Calculated properties

HSE06 on r2SCAN geometries predicts that an O atom (bonded to 1 In, 1 Ga and 1 Zn; 3.44 Å from the defect) at an O vacancy holding one H (charge +1; as H on metal; the missing O was bonded to 2 Ga and 2 Zn; nearest metals Ga at 1.8 Å, Ga at 1.9 Å, Zn at 2.6 Å, Zn at 3.3 Å and Zn at 3.6 Å) in low-density amorphous InGaZnO4 (5.24 g/cm³) (remark: such values missed their lab check; a learned potential made the glass) has a C_Q (e²qQ/h) of ¹⁷O of 4.56 MHz.